{"formula": "RuO2F", "sg": "C2/c, no. 15", "xc": "HSE", "net magnetization [μB per atom]": 0.00}
{"formula": "MgScHfTiO6", "sg": "R3, no. 146", "xc": "r²SCAN", "remark": "the magnetic order is undecided", "net magnetization [μB per atom]": 0.10}
{"formula": "GdBrCl", "sg": "Pm, no. 6", "xc": "r2SCAN+rVV10", "net magnetization [μB per atom]": 0.00}
{"formula": "TiMoRe2", "sg": "Fm-3m, no. 225", "xc": "r²SCAN", "net magnetization [μB per atom]": 0.00}
{"formula": "Ti3MoN5", "sg": "Cmcm, no. 63", "xc": "r²SCAN", "net magnetization [μB per atom]": 0.00}
{"formula": "BiSc2O5", "sg": "Pc", "xc": "r2SCAN+rVV10", "net magnetization [μB per atom]": 0.00}
{"formula": "Y2Ti2Si3", "sg": "C2/c", "xc": "r²SCAN", "net magnetization [μB per atom]": 0.22}
{"formula": "In3P2", "sg": "P-4m2, no. 115", "xc": "r2SCAN+rVV10", "net magnetization [μB per atom]": 0.00}